Computed values

hexagonal Ti₃Sn by PBEsol → lowest zone-centre optic mode frequency (negative when imaginary) 79.63 cm-1
monoclinic Nb₄VCrC₂N₄ in Cm, #8, -3% biaxial strain in the (100) plane by r2SCAN → lowest zone-centre optic mode frequency (negative when imaginary) 186.5 cm-1
monoclinic SrAgI₂Br in C2, #5, on the lattice of BaAgI2Br by PBEsol → lowest zone-centre optic mode frequency (negative when imaginary) 23.67 cm-1, relative permittivity εr (electronic contribution, averaged over directions) 4.332, mean long-wavelength refractive index 2.081
rhombohedral In₂Ga₃Al₂Sb₇ in R3m, #160 by PET-MAD-S 1.6 (machine-learned potential) → lowest zone-centre optic mode frequency (negative when imaginary) 23.46 cm-1, mean phonon thermal conductivity κph at a temperature of 300 K 12.13 W m⁻¹ K⁻¹, phonon thermal conductivity perpendicular to the c-axis at 300 K 13.88 W m⁻¹ K⁻¹, lattice thermal conductivity κL along c at 300 K 8.657 W m⁻¹ K⁻¹, average lattice thermal conductivity of the isotopically pure crystal at 300 K 12.27 W m⁻¹ K⁻¹
rhombohedral Pb₃Sn₂S₅ in R-3m, #166 by r2SCAN → lowest zone-centre optic mode frequency (negative when imaginary) -56.25 cm-1
tetragonal HfZr₃Cu₂ in P4mm, #99, on the lattice of HfZr3Au2 by PET-OMAD-S (machine-learned potential) → lowest zone-centre optic mode frequency (negative when imaginary) 58.54 cm-1
cubic Fr₂MoCuI₆ in Fm-3m, #225, at 1.5 GPa by r2SCAN (remark: not the ground state) → lowest zone-centre optic mode frequency (negative when imaginary) 24.88 cm-1
Rb2AuH5 in I4mm, +3.6% biaxial strain in the (001) plane by PET-MAD-S 1.6+D3(BJ) (machine-learned potential) → lowest zone-centre optic mode frequency (negative when imaginary) 71.61 cm-1
TiIrRhPb in I-4m2 by PET-OMat-S (machine-learned potential) → lowest zone-centre optic mode frequency (negative when imaginary) 95.41 cm-1
monoclinic TlAlPAs in Cc, #9 by MACE-MPA-0 (machine-learned potential) → lowest zone-centre optic mode frequency (negative when imaginary) 53.19 cm-1
rhombohedral ScAgSe₂ in R3m, #160, +1.5% uniaxial strain along [0001] by r2SCAN → lowest zone-centre optic mode frequency (negative when imaginary) 44.66 cm-1, relative permittivity εr (electronic contribution, averaged over directions) 8.421, mean long-wavelength refractive index 2.902
ZrTi2S5Se in P3m1 by rVV10 → lowest zone-centre optic mode frequency (negative when imaginary) 26.54 cm-1